Computed values

1. monoclinic NiPdGeSi (Pm, monoclinic): r2SCAN (remark: doubtful: it includes the strain energy of another functional's geometry) energy of mixing from Ni2GeSi and Pd2GeSi in the Pmc21 structure 47.56 meV/atom
2. monoclinic Ni3PdGe2Si2 (Pm, monoclinic): r2SCAN (remark: doubtful: it includes the strain energy of another functional's geometry) energy of mixing from Ni2GeSi and Pd2GeSi in the Pmc21 structure 18.76 meV/atom